* Ge1 O4 Sn1(010) surface [Cmmm, orthorhombic], 13.1-Å-thick slab: SevenNet-0 (machine-learned potential) surface energy 0.92 J/m2
* CsCl-type TiOs(110) surface, 13.0-Å-thick slab: PBEsol surface energy 3.20 J/m2
* Ge1 Si3 Ti1 Zr1(100) surface [C2, monoclinic], 6.6-Å-thick slab: PBE surface energy 1.57 J/m2
* O'3-NaNiO2 [C2/m], (100) surface, 7.5 Å film: vdW-DF-cx (remark: doubtful: it includes the strain energy of another functional's geometry) surface energy 1.31 J/m2
* C1 In1 N1 Zr1(110) surface [P4/mmm, tetragonal], 9.3-Å-thick slab: PBE surface energy 0.76 J/m2
* FeRu [Fd-3m], (001) surface, 5.5 Å film: PET-OMat-S (machine-learned potential) (remark: not the ground state) surface energy 2.56 J/m2
* As2 Ga2 In3 P3(010) surface [Cm, monoclinic], 8.3-Å-thick slab: PBE surface energy 0.52 J/m2
* Ag1 Co1(11-20) surface [R-3m, rhombohedral], 6.8-Å-thick slab: PBE surface energy 1.05 J/m2
* lanthanum yttrium oxide (LaYO3) [P21/m, monoclinic], (010) face, 3.8-Å-thick slab: PBEsol surface energy 1.01 J/m2
* rock salt calcium sulfide(001) surface [Fm-3m, cubic], 14.1-Å-thick slab: PBEsol surface energy 0.49 J/m2
* Li2AgPb [F-43m], (110) surface, 4.7 Å film: LDA (remark: doubtful: it includes the strain energy of another functional's geometry) surface energy 0.73 J/m2
* Ca1 Ge1 Si1(11-20) surface [R3m, rhombohedral], 7.8-Å-thick slab: PBE surface energy 0.89 J/m2
* Ti2N2O [Cmc21], (010) surface, 6.0 Å film: MACE-MPA-0+D3(BJ) (machine-learned potential) surface energy 1.50 J/m2
* Ga2 Ni1 Se4(101) surface [I-42m, tetragonal], 14.8-Å-thick slab: PET-OMat-S (machine-learned potential) surface energy 0.40 J/m2
* CuSe2 [Pnnm], (100) surface, 7.6 Å film: r²SCAN (remark: doubtful: it includes the strain energy of another functional's geometry) surface energy 0.51 J/m2
* O4 Si1 W1(100) surface [Cmmm, orthorhombic], 9.5-Å-thick slab: PBE (remark: doubtful: it includes the strain energy of another functional's geometry) surface energy 1.49 J/m2
* ReSTe [F-43m], (001) surface, 10.2 Å film: RPBE (remark: doubtful: it includes the strain energy of another functional's geometry) surface energy 0.41 J/m2
* Co1 Si1 V1(110) surface [F-43m, cubic], 3.8-Å-thick slab: PBEsol (remark: doubtful: it includes the strain energy of another functional's geometry) surface energy 2.95 J/m2
* S4 Ti1 Zr1(010) surface [P21/m, monoclinic], 7.3-Å-thick slab: PET-OMAD-S (machine-learned potential) surface energy 0.76 J/m2
* β′-CuZn(110) surface, 12.3-Å-thick slab: MS2 (remark: doubtful: it includes the strain energy of another functional's geometry) surface energy 1.45 J/m2
* V2RuCoGe2 [Pmn21], (100) surface, 7.6 Å film: PBEsol surface energy 2.05 J/m2
* Al1 N3 Sc2(100) surface [C2/m, monoclinic], 13.8-Å-thick slab: PBE (remark: doubtful: it includes the strain energy of another functional's geometry) surface energy 2.81 J/m2
* rock salt zirconium nitride(110) surface, 6.4-Å-thick slab: SevenNet-0 (machine-learned potential) surface energy 2.00 J/m2
* Al4 Ni3(001) surface [C2/m, monoclinic], 4.5-Å-thick slab: AM05 (remark: doubtful: it includes the strain energy of another functional's geometry) surface energy 1.80 J/m2
* Ca2SbBr [P-6m2], (11-20) surface, 10.6 Å film: PBE+D3(BJ) (remark: doubtful: it includes the strain energy of another functional's geometry) surface energy 0.19 J/m2
* RhAuPb4 [I422], (100) surface, 10.4 Å film: PBE (remark: doubtful: it includes the strain energy of another functional's geometry) surface energy 0.44 J/m2
* rock salt sodium bromide(001) surface [Fm-3m, cubic], 8.9-Å-thick slab: PET-MAD-S 1.6+D3(BJ) (machine-learned potential) surface energy 0.27 J/m2; vs measured: surface energy 0.178 J/m² ((001) face, extrapolated to 0 K, cleavage or contact angle)
* Nb2CN [Imm2], (100) surface, 6.0 Å film: PBE surface energy 2.66 J/m2
* ω-zirconium(0001) surface, 14.5-Å-thick slab: PBEsol surface energy 2.21 J/m2; vs measured: Zr (α (hcp), P63/mmc): mean surface energy 1.9 J/m²
* 2H-zinc sulphide(10-10) surface, 10.0-Å-thick slab: PBE surface energy 0.37 J/m2
* silicon carbide (SiC) [C2/m, monoclinic], (100) face, 14.9-Å-thick slab: r2SCAN+D3(BJ) surface energy 1.66 J/m2; vs measured: SiC (phase not stated): mean surface energy 2.8 J/m² (ceramic)
* As1 In3 Sb2(11-20) surface [P-3m1, trigonal], 6.2-Å-thick slab: r²SCAN (remark: doubtful: it includes the strain energy of another functional's geometry) surface energy 0.61 J/m2